When unstrained Sb2Se3 (orthorhombic, Pnma) is measured, the smallest direct gap is 1.17 eV (298 K). At the B3PW91 level, orthorhombic antimony(III) selenide (-1% uniaxial strain along [001]) shows a computed lowest direct bandgap of 1.935 eV. According to rev-vdW-DF2, orthorhombic germanium(IV) sulfide (GeS₂) (Ibam, No. 72) (on the lattice of SiS2) has a computed lowest direct bandgap of 1.710 eV. At the optB88-vdW level, triclinic AlPS₃Se (P1, No. 1) shows a computed lowest direct bandgap of 2.027 eV. At the HSE06 level, orthorhombic Hg₆S₅Se (C222, No. 21) shows a computed lowest direct bandgap of 0.271 eV. According to TASK, tetragonal ordered Si₀.₅Ge₀.₅ (P4₃22, No. 95) (-1.2% uniaxial strain along [001]) has a computed lowest direct bandgap of 0.774 eV. According to DD-RSH-CAM, CsKLi2ZrS4 (P2) has a computed lowest direct bandgap of 5.263 eV. At the r2SCANh level, cubic ordered Mg₀.₇₅Zn₀.₂₅O (Pm-3m, No. 221) (-1.5% uniaxial strain along [111]) shows a computed lowest direct bandgap of 5.190 eV. At the GFN1-xTB (tight binding) level, tetragonal B₂NP (P-4m2, No. 115) (+1.5% biaxial strain in the (110) plane) shows a computed lowest direct bandgap of 3.088 eV. At the HSE06 level, hexagonal BaCdOPo (P6₃mc, No. 186) (+2.25% biaxial strain in the (10-10) plane, other dimensions held) shows a computed lowest direct bandgap of 1.335 eV. According to sX-LDA, Hg2Cd4S3Se3 (P3m1) has a computed lowest direct bandgap of 0.719 eV. At the r2SCAN+D3(BJ) level, monoclinic YScGe₂O₇ (C2, No. 5) shows a computed lowest direct bandgap of 4.818 eV. At the PBE0-1/3+SOC level, tetragonal Cu₂CdSnTe₄ (I-42m, No. 121) shows a computed lowest direct bandgap of 1.478 eV.